First-principles data

Co2PtNi3Al6, (100)-oriented film, ~12 Å thick ({102} of the parent tetragonal lattice) / HSE12 / net spin moment 0.3 μB per atom
Rb2NaRuF6 in Fm-3m, (110) surface, 9.0 Å film / HSE06 / net spin moment 0.1 μB per atom
Hf3TaFe4 in #123 / r2SCAN / net spin moment 0.2 μB per atom
Fe2Ir3Zn(101) surface in #123, 10.4 Å thick / LDA / net spin moment 0.7 μB per atom
tolbachite (CuCl2) in #12, two-dimensional structure, 1 monolayer / LDA / net spin moment 0.0 μB per atom
Co8N(111) surface in #225, 12.3 Å thick / HISS (remark: doubtful: the run may have ended in a false, metastable or unconverged electronic or spin state) / net spin moment 1.7 μB per atom
MnNiSn in #216 / PBEsol+SOC / net spin moment 1.1 μB per atom
Zr2VCN2(010) surface in #44, 6.7 Å thick / r2SCAN / net spin moment 0.1 μB per atom
Rb2P2MnS6 in #14 / r2SCAN / net spin moment 0.5 μB per atom
Na3CrO4(100) surface in #121, 5.0 Å thick / PBEsol / net spin moment 0.1 μB per atom
FePd3Ni2 in #10 / HSE12 (remark: doubtful: it relaxed to a cell whose proportions differ from the given one's by over 8%) / net spin moment 1.0 μB per atom
MnIr3Al2(10-10) surface in #164, 7.3 Å thick / PBEsol / net spin moment 0.6 μB per atom
KNaEuNbO5(100) surface in #129, 5.6 Å thick / r2SCAN / net spin moment 0.7 μB per atom
Co8Fe4Si3Ge in #221 / LAK / net spin moment 1.5 μB per atom
V2Pt3S3Se7 in Cm, sheet, 1 layer / r2SCAN+D3(BJ)-ATM / net spin moment 0.1 μB per atom
Ir5CoAl4, (110)-oriented film, approx. thickness 8 Å, Cu instead of the outermost Co / PBEsol / net spin moment 0.1 μB per atom
PbMnBr4 in P2/m, sheet, 3 layers / rVV10 / net spin moment 0.8 μB per atom
TiVO4 in P21/m, (010) surface, 9.2 Å film / HSE06 / net spin moment 0.2 μB per atom
double perovskite Sr2CuOsO6(100) surface, 5.3 Å thick / HSE06 / net spin moment 0.1 μB per atom
BaOsF6 in R-3m, (11-20) surface, 3.8 Å film / r2SCAN / net spin moment 0.2 μB per atom
MnAu6Cd2 in #12 / PBEsol (remark: not the ground state) / net spin moment 0.5 μB per atom
MnBiSe2Br, (001)-oriented film, approx. thickness 13 Å, In instead of the outermost Bi / HSE12 / net spin moment 0.8 μB per atom
RbMgCrF6 in #149 / r2SCAN / net spin moment 0.3 μB per atom
NaSmTe2 in R-3m, (11-20) surface, 9.0 Å film / PBEsol / net spin moment 1.3 μB per atom